{"compound": "Ti2Ta2Nb5", "space_group": "P-1", "method": "r2SCAN meta-GGA", "cell volume per atom [Å³/atom]": 17.8}
{"compound": "Y4Ni2Pd", "space_group": "I-42d", "method": "r2SCAN meta-GGA", "EFG tensor eigenvalue Vzz for Y [×10²¹ V/m²]": -2.37, "asymmetry parameter of the electric field gradient at Y": 0.76, "EFG tensor eigenvalue Vzz for Ni [×10²¹ V/m²]": -7.20, "asymmetry parameter of the electric field gradient at Ni": 0.53, "magnitude of e²qQ/h at the Ni site [MHz]": 28.2, "highest nuclear quadrupole resonance frequency of nickel [MHz]": 14.8}
{"compound": "NbMoCo6", "space_group": "P-6m2", "method": "r2SCAN meta-GGA", "4d-projected electron count per Nb site in the occupied bands": 4.4, "DOS-weighted average of E − EF over occupied Nb 4d states [eV]": -3.28, "4d-projected electron count per Mo site in the occupied bands": 5.3, "DOS-weighted average of E − EF over occupied Mo 4d states [eV]": -3.42, "3d-projected electron count per Co site in the occupied bands": 7.9, "DOS-weighted average of E − EF over occupied Co 3d states [eV]": -2.13}
{"compound": "Ba2MgPt4Ga3", "space_group": "P-4m2", "method": "r2SCAN meta-GGA", "magnitude of e²qQ/h at the Mg site [MHz]": 4.09, "highest nuclear quadrupole resonance frequency of magnesium [MHz]": 1.23}